formula & case & method & remark & adsorption energy before reaction (negative if bound) [eV] & E_rxn (product vs. separated reactants) [eV] \\
\hline
clean Si(001)-(2×1) with one Ga atom in the nearest equivalent top-layer site not bonded to the reaction site & reaction SiH2Cl2(g) → SiHCl2* + H* (dissociative adsorption) at the two atoms of one dimer (bare Si and bare Si), 2.36 nm² cell & r2SCAN+rVV10 & not checked against measurements & -0.58 & -2.40 \\